First-principles data

r2SCAN meta-GGA run on Ga1 Rh4 Ti5 (P4/mmm, no. 123) finished: minimum titanium–rhodium bond distance d_min = 2.66 angstrom, minimum titanium–gallium bond distance d_min = 2.72 angstrom
r2SCAN meta-GGA run on Mn2 Pd5 Sc1 (I4/mmm, no. 139) finished: minimum manganese–palladium bond distance d_min = 2.68 angstrom, minimum Pd–Pd interatomic distance = 2.83 angstrom, minimum scandium–palladium bond distance d_min = 2.83 angstrom
r2SCAN+rVV10 run on K2 Pa1 Sc1 Se4 (P2/m, no. 10) finished: minimum scandium–selenium bond distance d_min = 2.78 angstrom, minimum protactinium–selenium bond distance d_min = 2.88 angstrom, minimum potassium–selenium bond distance d_min = 3.19 angstrom
r2SCAN meta-GGA run on Sc8CP3Te3 (R-3m) finished: minimum scandium–carbon bond distance d_min = 2.32 angstrom, minimum scandium–phosphorus bond distance d_min = 2.57 angstrom, minimum scandium–tellurium bond distance d_min = 2.96 angstrom
r2SCAN meta-GGA run on Ba8 Ga2 Mg1 (Imm2, no. 44) finished: minimum barium–gallium bond distance d_min = 3.40 angstrom, minimum barium–magnesium bond distance d_min = 3.60 angstrom
r2SCAN+rVV10 run on Ag1 Br2 Cl1 Sr1 (P2₁/m, no. 11) finished: minimum silver–bromine bond distance d_min = 2.76 angstrom, minimum strontium–chlorine bond distance d_min = 2.89 angstrom, minimum strontium–bromine bond distance d_min = 3.09 angstrom
r2SCAN+rVV10 run on Ce5 Li1 Te8 (C2, no. 5) finished: minimum lithium–tellurium bond distance d_min = 3.08 angstrom, minimum cerium–tellurium bond distance d_min = 3.17 angstrom
r2SCAN+rVV10 run on Ce4GePo3 (I4/mmm) finished: minimum cerium–germanium bond distance d_min = 3.00 angstrom, minimum cerium–polonium bond distance d_min = 3.23 angstrom
r2SCAN meta-GGA run on Al2 Au1 La1 (Cmcm, no. 63) finished: minimum Al–Al interatomic distance = 2.68 angstrom, minimum gold–aluminum bond distance d_min = 2.71 angstrom, minimum lanthanum–gold bond distance d_min = 3.10 angstrom
r2SCAN+rVV10 run on Ca2 Cd1 P1 Sb1 (Cmc2₁, no. 36) finished: minimum cadmium–phosphorus bond distance d_min = 2.66 angstrom, minimum cadmium–antimony bond distance d_min = 2.78 angstrom, minimum calcium–phosphorus bond distance d_min = 2.98 angstrom
r2SCAN meta-GGA run on Sb1 Zr3 (I-4, no. 82) finished: minimum zirconium–antimony bond distance d_min = 2.90 angstrom
r2SCAN meta-GGA run on In1 Sc1 Zn1 (P6₃/mmc, no. 194) finished: minimum zinc–indium bond distance d_min = 2.64 angstrom, minimum scandium–zinc bond distance d_min = 3.04 angstrom, minimum scandium–indium bond distance d_min = 3.07 angstrom
r2SCAN meta-GGA run on C1 Pu3 Sn1 (Pm-3m, no. 221) finished: minimum plutonium–carbon bond distance d_min = 2.46 angstrom, minimum plutonium–tin bond distance d_min = 3.47 angstrom
r2SCAN+rVV10 run on C30H22Co2N4O10 (P-1) finished: minimum hydrogen–oxygen bond distance d_min = 1.00 angstrom, minimum hydrogen–carbon bond distance d_min = 1.08 angstrom, minimum carbon–oxygen bond distance d_min = 1.26 angstrom, minimum nitrogen–carbon bond distance d_min = 1.34 angstrom, minimum C–C interatomic distance = 1.38 angstrom, minimum cobalt–oxygen bond distance d_min = 1.97 angstrom
r2SCAN meta-GGA run on NiMn2Te4 (C2/m) finished: minimum nickel–tellurium bond distance d_min = 2.72 angstrom, minimum manganese–tellurium bond distance d_min = 2.75 angstrom
r2SCAN meta-GGA run on Ag1 Ba1 F7 Zn1 (P2₁/c, no. 14) finished: minimum zinc–fluorine bond distance d_min = 1.91 angstrom, minimum silver–fluorine bond distance d_min = 2.04 angstrom, minimum barium–fluorine bond distance d_min = 2.64 angstrom